Calculated properties

r²SCAN run on Cu5AgAu2 (space group Pbam) finished: electrons per atom (filled shells, Cu 3d) = 9.8, band centre from the Fermi level (filled shells, Cu 3d) = -2.64 eV, electrons per atom (filled shells, Ag 4d) = 9.8, band centre from the Fermi level (filled shells, Ag 4d) = -5.18 eV, electrons per atom (filled shells, Au 5d) = 9.7, band centre from the Fermi level (filled shells, Au 5d) = -5.09 eV
r2SCAN+rVV10 run on SrPb2P2 (space group R-3m) finished: electrons per atom (filled shells, Pb 6s) = 1.8, band centre from the valence band top (filled shells, Pb 6s) = -8.44 eV, electrons per atom (filled shells, Pb 6p) = 2.0, electrons per atom (filled shells, P 3p) = 4.1, band centre from the valence band top (filled shells, P 3p) = -2.74 eV
r²SCAN run on Nb7B6C3 (space group Cmmm) finished: electrons per atom (filled shells, Nb 4d) = 4.0, electrons per atom (filled shells, B 2p) = 2.4, electrons per atom (filled shells, C 2p) = 3.2, band centre from the Fermi level (filled shells, C 2p) = -4.28 eV
r2SCAN+U run on Sr2CuO2F2 (space group I4/mmm) finished: electrons per atom (filled shells, Cu 3d) = 9.2, band centre from the valence band top (filled shells, Cu 3d) = -3.75 eV, electrons per atom (filled shells, O 2p) = 5.3, band centre from the valence band top (filled shells, O 2p) = -2.68 eV, electrons per atom (filled shells, F 2p) = 5.8, band centre from the valence band top (filled shells, F 2p) = -4.87 eV
r²SCAN run on ScAs3O9 (space group Cc) finished: electrons per atom (filled shells, O 2p) = 4.9, band centre from the valence band top (filled shells, O 2p) = -2.22 eV
r2SCAN+rVV10 run on NOF (space group P212121) finished: electrons per atom (filled shells, N 2p) = 2.5, band centre from the valence band top (filled shells, N 2p) = -6.31 eV, electrons per atom (filled shells, O 2p) = 3.9, band centre from the valence band top (filled shells, O 2p) = -6.29 eV, electrons per atom (filled shells, F 2p) = 5.5, band centre from the valence band top (filled shells, F 2p) = -0.91 eV
r²SCAN run on CuCo3S8 (space group R-3) finished: electrons per atom (filled shells, Cu 3d) = 9.6, band centre from the Fermi level (filled shells, Cu 3d) = -2.62 eV, electrons per atom (filled shells, Co 3d) = 7.7, band centre from the Fermi level (filled shells, Co 3d) = -2.15 eV, electrons per atom (filled shells, S 3p) = 4.4, band centre from the Fermi level (filled shells, S 3p) = -5.06 eV
r²SCAN run on Ba2Pt3AuZn4 (space group P-4m2) finished: electrons per atom (filled shells, Zn 3d) = 10, band centre from the Fermi level (filled shells, Zn 3d) = -7.32 eV
r²SCAN run on ScPdP (space group P21/m) finished: electrons per atom (filled shells, Sc 3d) = 1.9, band centre from the Fermi level (filled shells, Sc 3d) = -2.94 eV, electrons per atom (filled shells, Pd 4d) = 9.3, band centre from the Fermi level (filled shells, Pd 4d) = -3.99 eV, electrons per atom (filled shells, P 3p) = 4.0, band centre from the Fermi level (filled shells, P 3p) = -4.34 eV
r²SCAN run on Sc8Ge3Te4S (space group R-3m) finished: electrons per atom (filled shells, Sc 3d) = 1.8, band centre from the Fermi level (filled shells, Sc 3d) = -2.65 eV, electrons per atom (filled shells, Ge 4s) = 1.4, band centre from the Fermi level (filled shells, Ge 4s) = -8.63 eV, electrons per atom (filled shells, Ge 4p) = 3.4, band centre from the Fermi level (filled shells, Ge 4p) = -2.15 eV
r2SCAN+rVV10 run on C4H4O4Pb (space group P21/c) finished: electrons per atom (filled shells, Pb 6s) = 1.9, band centre from the valence band top (filled shells, Pb 6s) = -5.16 eV, electrons per atom (filled shells, Pb 6p) = 0.9, band centre from the valence band top (filled shells, Pb 6p) = -3.75 eV, electrons per atom (filled shells, H 1s) = 0.7, band centre from the valence band top (filled shells, H 1s) = -4.95 eV
r²SCAN run on Y5Ga2Si2 (space group Cmce) finished: electrons per atom (filled shells, Y 4d) = 2.0, band centre from the Fermi level (filled shells, Y 4d) = -1.83 eV, electrons per atom (filled shells, Ga 4s) = 1.2, band centre from the Fermi level (filled shells, Ga 4s) = -6.06 eV, electrons per atom (filled shells, Ga 4p) = 2.4, band centre from the Fermi level (filled shells, Ga 4p) = -1.36 eV
r2SCAN+rVV10 run on Ag4Te3Se2 (space group C2/m) finished: electrons per atom (filled shells, Ag 4d) = 9.8, band centre from the Fermi level (filled shells, Ag 4d) = -4.43 eV, electrons per atom (filled shells, Te 5s) = 1.9, band centre from the Fermi level (filled shells, Te 5s) = -11.31 eV, electrons per atom (filled shells, Te 5p) = 4.3, band centre from the Fermi level (filled shells, Te 5p) = -3.00 eV
r²SCAN run on Ca2PtSi2 (space group C2/m) finished: electrons per atom (filled shells, Pt 5d) = 9.1, band centre from the Fermi level (filled shells, Pt 5d) = -3.74 eV, electrons per atom (filled shells, Si 3p) = 3.4, band centre from the Fermi level (filled shells, Si 3p) = -2.60 eV
r²SCAN run on Ba2BiIrO6 (space group P-1) finished: electrons per atom (filled shells, Ba 5p) = 5.9, band centre from the valence band top (filled shells, Ba 5p) = -12.19 eV, electrons per atom (filled shells, Bi 6s) = 1.7, band centre from the valence band top (filled shells, Bi 6s) = -8.83 eV, electrons per atom (filled shells, Bi 6p) = 1.2, band centre from the valence band top (filled shells, Bi 6p) = -5.39 eV
r²SCAN run on MnRhP2 (space group Pmc21) finished: electrons per atom (filled shells, Mn 3d) = 5.8, band centre from the Fermi level (filled shells, Mn 3d) = -2.91 eV, electrons per atom (filled shells, Rh 4d) = 8.2, band centre from the Fermi level (filled shells, Rh 4d) = -3.74 eV, electrons per atom (filled shells, P 3p) = 3.5, band centre from the Fermi level (filled shells, P 3p) = -4.98 eV